First-principles data

gas-phase dissociative attachment (e + MoO2Cl(OH) → OH⁻ + MoO2Cl) by ωB97M-V//ωB97X-D3(BJ) (remark: not checked against measurements) → thermochemical onset at 0 K 2.79 eV
dissociative electron capture by gaseous AlHI2 to give AlHI⁻ and atomic iodine by CCSD(T)//ωB97X-D3(BJ) (remark: not checked against measurements) → thermochemical onset at 0 K 1.54 eV